Calculated properties

Q: What does DFT (r2SCAN) give for MgSn2S2Se (Immm) (on the lattice of MgPb2S2Se) (remark: without LO-TO splitting)?
A: The highest zone-center phonon frequency is 196 cm⁻¹.

Task: estimate the DFT-PBEsol result for SiCN2 (Pmn2_1, #31) (+3% equibiaxial strain in (001), other strain components zero) (remark: without LO-TO splitting).
Answer: highest zone-center phonon frequency 1097 cm⁻¹

Task: estimate the G0W0+BSE result for GaPOS3 (P1, #1) (uniaxial [001] strain of -1.2%).
Answer: binding energy of the lowest direct exciton 0.598 eV, energy of the lowest bright exciton 4.778 eV and refractive index at 589 nm with excitons 2.230

Q: What does DFT (LDA) give for HgGeS (P3m1, #156) (biaxially strained by +1.2% in the (0001) plane) (remark: doubtful: it relaxed to a cell whose proportions differ from the given one's by over 8%)?
A: The volume is 22.1 Å³ per atom.